First-principles data

| formula | symmetry | case | method | displacement of Sb from the lattice site [Å] |
|---|---|---|---|---|
| cubic indium monophosphide | F-43m | Sb_In, in the q = +2 charge state | r2SCAN meta-GGA | 0.00 |